Computed values

Q: What does PBEsol give for the (010) surface plane of Hf2Zr3N5 in Immm, orthorhombic (6.8 Å slab)?
A: The electronic DOS in a window of about ±0.2 eV centered on the Fermi energy is 0.348 states/eV per atom.